Calculated properties

At the LDA level, C13H10N4O5 (C2) (at 2 GPa) (remark: doubtful) shows an average electron effective mass of 2.86 m_0. According to r2SCAN, the silver magnesium iodide Ag2MgI4 (#65) has an average electron effective mass of 0.28 m_0. According to r2SCAN, the calcium hafnium sulfide Ca6HfS8 (#225) (under uniaxial strain of -1.5% in the [111] direction) has an average electron effective mass of 0.56 m_0. At the r2SCAN level, the cesium palladium nickel hydride Cs2PdNiH6 (#164) shows an average electron effective mass of 0.32 m_0. At the r2SCAN level, GeLi2S4Zn (#39) (remark: doubtful) shows an average electron effective mass of 0.79 m_0. According to GAM, alpha-SeSn (sheared by +2.4% between the [100] and [010] axes) has an average electron effective mass of 0.19 m_0. According to r2SCAN-L, I2MgO2Sr2 (#12) has an average electron effective mass of 0.34 m_0. At the r2SCAN level, the cesium copper fluoride CsCuF6 (#148) (+0.5% (10-10) biaxial strain) (remark: doubtful) shows an average electron effective mass of 3.84 m_0. According to PBEsol, Al3GaBP5 (Cm) (+2% uniaxial strain along [001]) (remark: doubtful) has an average electron effective mass of 0.33 m_0. According to PBEsol, Na2CN2 (C2/m) (+1% biaxial strain in the (001) plane) has an average electron effective mass of 0.72 m_0. At the TASK level, the cadmium mercury zinc telluride Cd3Hg2ZnTe6 (#156) shows an average electron effective mass of 0.09 m_0. At the r2SCAN level, the magnesium niobium sulfide Mg4Nb2S9 (#176) (remark: doubtful) shows an average electron effective mass of 1.00 m_0. At the AM05 level, HgMg4Se2Te3 (#160) (under uniaxial strain of -1.6% in the [11-20] direction) shows an average electron effective mass of 0.13 m_0. At the MS2 level, the strontium scandium oxide Sr2Sc2O5 (#123) shows an average electron effective mass of 0.76 m_0. According to TASK, the magnesium tin hydride MgSnH6 (#148) has an average electron effective mass of 0.33 m_0. According to HSE06, SrNb2O6 (P-31m) (remark: doubtful) has an average electron effective mass of 1.53 m_0. At the rev-vdW-DF2 level, O2Se (#41) shows an average electron effective mass of 1.25 m_0. At the r2SCAN+rVV10 level, C2H2N6O4 (P21/c) (at 6 GPa) (remark: doubtful) shows an average electron effective mass of 4.55 m_0. According to HSE06, the beryllium cadmium sulfide BeCd3S4 (#121) (under uniaxial strain of -1% in the [110] direction) has an average electron effective mass of 0.21 m_0. At the PBEsol+D3 level, the strontium lanthanum tin oxide SrLa2SnO6 (#148) shows an average electron effective mass of 0.49 m_0. According to r2SCAN+D3(BJ), O2S (#41) (pressure: 0.5 GPa) has an average electron effective mass of 2.22 m_0. At the HSE06 level, the barium zirconium hafnium oxide BaZrHf2O7 (#5) (lattice parameters set to BaZrTi2O7 values) shows an average electron effective mass of 0.49 m_0. According to r2SCAN, GeO5Sc2 (#15) (under uniaxial strain of +2% in the [010] direction) has an average electron effective mass of 0.89 m_0. According to rev-vdW-DF2, the hafnium zirconium tin sulfide Hf2ZrSnS8 (#1) (remark: doubtful: the gap is so narrow that the bands may be inverted) has an average electron effective mass of 0.43 m_0.